{"compound": "Pb₂FeTaO₆", "space_group": "I4/m", "system": "(100) slab, slab thickness = 5.6 Å", "method": "r2SCAN+rVV10", "remark": "not the ground state", "E_vac − E_CBM [eV]": 2.88}